When a N_Sb center in zinc-blende GaSb in F-43m (charge-neutral) is calculated with PBEsol (remark: the host's gap nearly or wholly closes in this functional; sensitive to a small gap between the defect's levels), the onsite force constant Φii of the nitrogen atom along any direction is 9.4 eV/Å².